Simulation summary

Calculations on AlVAsO6 [P42nm] with r²SCAN+U yield a DOS effective mass m$_{d}$* of the conduction band of 7.0 m_0, an effective density of states in the conduction band at room temperature of 4.7e+20 per cm³, an energy difference from the first conduction band to the next with the same spin of 0.22 eV, a hole effective mass of 11 m_0, a DOS effective mass m*$_{DOS}$ (holes) of 15 m_0 and a N$_{V}$ (300 K) of 1.4e+21 per cm³.
With r²SCAN+rVV10, we obtain for At2 Mn1 [P-3m1, trigonal] a DOS effective mass m$_{d}$* of the conduction band of 5.3 m_0, an effective density of states in the conduction band at room temperature of 3.1e+20 per cm³, an energy difference from the first conduction band to the next with the same spin of 0.00 eV, a hole effective mass of 1.0 m_0, a DOS effective mass m*$_{DOS}$ (holes) of 2.3 m_0 and a N$_{V}$ (300 K) of 8.9e+19 per cm³.